Calculated properties

(100) surface of TiN, initially bare, where 11.2 N per nm² are each replaced by 2 O, recoil ejection of TiO from the surface, recoil of 11.08 eV along the outward normal given to the entire TiO group with the ligands it shares with neighbours, 4 Ti–O and 2 O–Ti surface bonds, Ti 0.44 Å beneath the top atom, cell area 0.71 nm², 0 K, one trajectory
functional: r2SCAN molecular dynamics
gain in potential energy (at 9.19 fs): 1.26 eV
gain in potential energy (at 19.46 fs): 2.78 eV
gain in potential energy (at 30.88 fs): 4.49 eV
gain in potential energy (at 44.63 fs): 6.16 eV
gain in potential energy (at 61.09 fs): 7.60 eV
gain in potential energy (at 83.55 fs): 8.08 eV

an O vacancy near the interface of Si2N2O on Si(001), 2.3 Å into the amorphous Si2N2O from interface 1, at a site bonded to 2 Si
functional: HISS
remark: one site in one model; shallow levels aren't counted
stable charge across the gap of Si: 0.00 e

16-formula-unit rock-salt MgO supercell with 4 Y_Mg and 2 V_Mg, lowest-energy config. found, stress = 0, SG C2, pseudocubic a ≤ b ≤ c
functional: DFT-PBEsol
remark: the same calculation in PBEsol on the r2SCAN+rVV10 structure missed its lab check
optical permittivity along a: 3.60
optical permittivity along b: 3.63
optical permittivity along c: 3.63

B substituting for Si at the Σ9 (221)[1-10] symmetric tilt grain boundary in diamond-cubic Si, q = -1, 1 solute atom per 1.33 nm²
functional: DD-PBE0
remark: not checked against measurements; no finite-size charge correction
segregation energy from a substitutional site in bulk Si (negative if bound) (most stable site): -0.18 eV

amorphous Ga-Zn oxide (Ga:Zn = 5:1), O atom (neighbours Ga at 1.82 Å (which has 4 O), Ga at 1.89 Å (5 O), Ga at 1.94 Å (5 O); 3.33 Å from the defect) at interstitial H (charge -1; as H on metal; nearest metals Zn at 1.7 Å, Ga at 1.7 Å, Ga at 2.6 Å, Ga at 2.6 Å and Ga at 3.3 Å)
functional: LAK on r2SCAN geometries
remark: such values missed their lab check; a learned potential made the glass; usually not the lowest form at this charge
quadrupole coupling C_Q of ¹⁷O: 4.24 MHz
field-gradient asymmetry η: 0.46

hydroxylated α-Al₂O₃(0001) slab bearing 15.3 bridging OH per square nanometer of surface, band of the Hf-O stretch of O bonded to C and Hf (mixed with the motion of the slab's own bonds; skeletal bend at Al bonded to six O; 2 modes per cell) at the reacting site after the step O-H* + Hf(OMe)4 → O-Hf(OMe)3* + MeOH, lateral cell size 1.4 nm²
functional: rev-vdW-DF2
remark: not checked against measurements; the product may have lower forms; less sure, as it couples to atoms that were held
infrared intensity (per cell, field normal to the surface): 21 km/mol

an O vacancy near the interface of SiO2 on Si(001) (model 3), 5.7 Å into the amorphous SiO2 from interface 1, total charge 0, reaction: Si-Si + NH3 → Si-NH2 + H-Si
functional: RPBE + transition-state theory with a kT/h prefactor
remark: one path at one site in one model; an end point may not be fully relaxed; may include a change elsewhere in the stack; more than one step, with one saddle converged; the path dips below its start; not checked against measurements
log10 of the zero-point-corrected forward rate per second (at 125 °C): -8.0
log10 of the zero-point-corrected forward rate per second (at 400 °C): 0.8

a-InGaZnO (In:Ga:Zn = 4:1:1), O atom (of a hydroxyl; neighbours In at 2.20 Å (which has 6 O), In at 2.21 Å (6 O), In at 2.38 Å (5 O); H at 0.967 Å; 0.97 Å from the defect) at interstitial H (charge +1; as a hydroxyl; nearest metals In at 2.6 Å, In at 2.7 Å, In at 2.7 Å, In at 3.0 Å and In at 3.1 Å)
functional: r2SCAN ΔSCF
remark: a learned potential made the glass; without the cell's charged background, about 0.2 eV higher per unit of positive charge
core-level O 1s binding-energy shift (relative to its element's mean in the defect-free film): 2.33 eV